[MACE-MPA-0 (machine-learned potential)] Br2Li4NNa in R-3m: volume = 16.7 Å³/atom
[LDA] chalcopyrite CdGeP2 in I-42d, N substituting for P, 1 in 16 (remark: doubtful: it includes the strain energy of another functional's geometry): substitution energy = 0.41 eV
[LDA] TaWMo2 in Immm, (100) surface, 11.1 Å film (remark: doubtful: it includes the strain energy of another functional's geometry): surface energy = 4.02 J/m2
[r2SCAN] GaInO4Zn in R3m, substitutional Sc on the Zn site, 1 in 4: substitution energy = -3.73 eV
[BLYP] Hf5ZrZn2P2 in Cm (remark: doubtful: it includes the strain energy of another functional's geometry): energy of mixing from Zr3ZnP and Hf3ZnP in the Cmcm structure = 1.113 meV/atom
[r2SCAN] Au2SnSrZn(100) in I-4m2, 8.8 Å film: work function = 3.85 eV
[HSEsol+SOC] BiOS(100) in I4/mmm, 3.9 Å film: calculated smallest direct gap = 2.270 eV
[HSE06] InMnScSe3(110) in Cmcm, 7.4 Å film (remark: not the ground state): net magnetic moment = 0.83 μB/atom
[PBEsol] Cd2HgMgTe4(11-20) in R3m, 6.9 Å film: electron affinity = 3.78 eV
[PBEsol] Ag3Mg4Rh2(10-10) in P-3m1, 11.5 Å film: surface energy = 1.53 J/m2
[r2SCAN+rVV10+SOC] HfRhRuZr in F-43m: density of states within about 0.2 eV of the Fermi level = 0.746 states/eV per atom
[SOGGA] FeMn2Ni in I-4m2 (remark: doubtful): net magnetic moment = 0.51 μB/atom
[HSE06] Al4As3In2P3 in P3m1, substitutional Ge on the In site (next to 3 As and 1 P), 1 in 8 (remark: doubtful: it includes the strain energy of another functional's geometry): substitution energy = 1.28 eV
[r2SCAN+rVV10] Bi3InSb2Te9, neutral vacancy on the Te sublattice (site 7 of 9) in a sheet, 30-atom cell: electron affinity = 4.49 eV
[PBEsol+D3] In4GaAs5 in I-4, (100) surface, 14.2 Å film: electron affinity = 3.87 eV
[HSE12] Cl3HMn, ultrathin sheet: ionization energy = 7.81 eV
[PBEsol] Ni6Ge2Si in P-62m: lowest optical phonon at the zone centre (negative if imaginary) = 115.6 cm⁻¹
[MS1] CuGe2La2Ni(11-20) in P-6m2, 8.3 Å film: work function = 3.59 eV
[r2SCAN+D3(BJ)] cubic CaZrF6 in Fm-3m: calculated band gap = 7.72 eV
[WC] BaAg2Al2 in P4/nmm, (100) surface, 4.6 Å film (remark: doubtful: it includes the strain energy of another functional's geometry): surface energy = 0.91 J/m2
[r2SCAN] AuFe3O in Cmcm, substitutional N on the O site, 1 in 6: substitution energy = 2.10 eV
[LDA] Se, (001) thin film, about 11 Å thick: work function = 5.09 eV
[HSEsol] NbRbS3(010) in Cmc21, 18.2 Å film: ionization energy = 5.02 eV
[AM05] C2CoLa(010) in Cc, 10.8 Å film (remark: doubtful: it includes the strain energy of another functional's geometry): surface energy = 1.46 J/m2